Calculated properties

Within r2SCAN, ZrV$_{19}$Mo$_{4}$Si$_{8}$ (I$\bar{4}$m2) is found to have an electronic DOS in a window of about ±0.4 eV centered on the Fermi energy of 1.007 states/eV per atom. Within PBEsol, CePd2In8 (C2/m) is found to have an electronic DOS in a window of about ±0.4 eV centered on the Fermi energy of 1.425 states/eV per atom. A neutral Rh-site vacancy in TaRh$_{2}$Ga (P4/mmm) (32-atom cell) was studied in PBEsol, where its electronic DOS in a window of about ±0.4 eV centered on the Fermi energy equals 0.510 states/eV per atom. Within r2SCAN, ordered NbW$_{2.5}$Mo$_{2.5}$ (C2/m) is found to have an electronic DOS in a window of about ±0.4 eV centered on the Fermi energy of 0.450 states/eV per atom. Within PBEsol, AgPt3AlGa (Pmc21) is found to have an electronic DOS in a window of about ±0.4 eV centered on the Fermi energy of 0.320 states/eV per atom and a formation energy referenced to the Pmc21 phases of Ag$_{4}$AlGa and Pt$_{4}$AlGa of -50.51 meV per atom. Within rVV10, niobium(IV) sulfide (P$\bar{6}$m2) is found to have an electronic DOS in a window of about ±0.4 eV centered on the Fermi energy of 0.739 states/eV per atom. SrRuZnP (P4/nmm) was studied in PBEsol, where its electronic DOS in a window of about ±0.4 eV centered on the Fermi energy equals 0.453 states/eV per atom. A neutral B interstitial in CaPd2P2 (P2/m) (30-atom cell) was studied in MS1, where its electronic DOS in a window of about ±0.4 eV centered on the Fermi energy equals 0.299 states/eV per atom. Within r2SCAN, ScTe (P63/mmc) is found to have an electronic DOS in a window of about ±0.4 eV centered on the Fermi energy of 0.664 states/eV per atom. Within PBEsol, Cu-site Li in NbRh$_{2}$Cu (P4/mmm) (1 in 8) is found to have an electronic DOS in a window of about ±0.4 eV centered on the Fermi energy of 0.317 states/eV per atom. Vanadium-site W in gamma-vanadium dihydride (Fm$\bar{3}$m) (1 in 16) was studied in TM, where its electronic DOS in a window of about ±0.4 eV centered on the Fermi energy equals 0.536 states/eV per atom. Within LDA, Hf$_{2}$ZrTiTe$_{8}$ (C2/m) is found to have an electronic DOS in a window of about ±0.4 eV centered on the Fermi energy of 0.393 states/eV per atom. Within HSE06, Ti$_{5}$CrN$_{6}$ (C2/m) (remark: not the ground state) is found to have an electronic DOS in a window of about ±0.4 eV centered on the Fermi energy of 0.262 states/eV per atom, a spin polarisation in the vicinity of the Fermi level of -6.59 % and a maximum site-projected spin moment of 2.420 μ_B. Within LDA, Ba$_{5}$Ga$_{2}$Sb (Fmmm) is found to have an electronic DOS in a window of about ±0.4 eV centered on the Fermi energy of 0.881 states/eV per atom. YTi$_{2}$Ni$_{9}$ (R$\bar{3}$m) was studied in r2SCAN, where its electronic DOS in a window of about ±0.4 eV centered on the Fermi energy equals 1.065 states/eV per atom, its VRH shear modulus G equals 75.87 GPa, its modulus of elasticity (Hill average) equals 200.3 GPa, its elastic tensor component C$_{11}$ equals 298.1 GPa, its elastic tensor component C$_{12}$ equals 137.9 GPa and its elastic tensor component C$_{13}$ equals 117.7 GPa. Within r2SCAN+D3(BJ), Au$_{4}$AgCu$_{2}$Sn$_{5}$ (P3m1) is found to have an electronic DOS in a window of about ±0.4 eV centered on the Fermi energy of 0.355 states/eV per atom. Pt-site Sn in MoPt2-type WPt$_{2}$ (1 in 18) was studied in LDA, where its electronic DOS in a window of about ±0.4 eV centered on the Fermi energy equals 0.559 states/eV per atom. Mn$_{6}$BGe$_{2}$ (P$\bar{6}$2m) was studied in r2SCAN, where its electronic DOS in a window of about ±0.4 eV centered on the Fermi energy equals 0.479 states/eV per atom, its spin polarisation in the vicinity of the Fermi level equals -34.36 % and its maximum site-projected spin moment equals 3.402 μ_B. Within PBEsol, a neutral Si-on-Al antisite in Zr3CuAl3Si2 (P31m) (54-atom cell) is found to have an electronic DOS in a window of about ±0.4 eV centered on the Fermi energy of 0.401 states/eV per atom. Within r2SCAN+D3(BJ), a neutral V-on-Mo antisite in MoVSe4 (P-6m2) (24-atom cell) is found to have an electronic DOS in a window of about ±0.4 eV centered on the Fermi energy of 0.265 states/eV per atom, a spin polarisation in the vicinity of the Fermi level of -9.26 %, a M$_{tot}$ per cell of 4.663 μ_B and a maximum site-projected spin moment of 1.109 μ_B. Ge$_{3}$SiC (C2/m) was studied in AM05, where its electronic DOS in a window of about ±0.4 eV centered on the Fermi energy equals 0.091 states/eV per atom. Within SOGGA, fluorite-type AuIn$_{2}$ (remark: doubtful) is found to have an electronic DOS in a window of about ±0.4 eV centered on the Fermi energy of 0.306 states/eV per atom. Within r2SCAN, a neutral Pd self-interstitial in Ca$_{2}$Pd$_{4}$AlGe$_{3}$ (P$\bar{4}$m2) (30-atom cell) is found to have an electronic DOS in a window of about ±0.4 eV centered on the Fermi energy of 0.447 states/eV per atom. Within PBEsol, ordered W$_{0.5}$Mo$_{2.5}$Al (P$\bar{4}$m2) is found to have an electronic DOS in a window of about ±0.4 eV centered on the Fermi energy of 0.430 states/eV per atom.